{"compound": "Cs₂BaTlSb₂", "space_group": "Pmc2₁", "method": "r2SCAN+rVV10", "Cs 5p orbital occupancy per atom": 5.9, "barycentre of the filled part of the Cs 5p band referenced to the Fermi energy [eV]": -10.56, "Ba 5p orbital occupancy per atom": 6.0, "barycentre of the filled part of the Ba 5p band referenced to the Fermi energy [eV]": -14.22, "Tl 6s orbital occupancy per atom": 1.6, "barycentre of the filled part of the Tl 6s band referenced to the Fermi energy [eV]": -6.34}